r²SCAN+U run on SrGdMnRhO6 (P2_1, #4) (remark: the magnetic order is undecided) finished: net magnetic moment μ = 1.0 μB per atom
r2SCAN run on pyrochlore AgSbO3 finished: bulk modulus K = 149 GPa
HSEsol run on CsInCl3 (Fm-3m, #225) finished: average volume per atom = 32 Å³/atom
r²SCAN fit to orders run on LiSr3OsO6 (R-3c, #167), transition: Néel finished: T_N^MF (total-energy mapping) = 144 K, Weiss constant from a fit to ordered spin states = -165 K, spin-wave bandwidth (total-energy mapping method) = 25 meV, magnon velocity from energy mapping = 17.1 km/s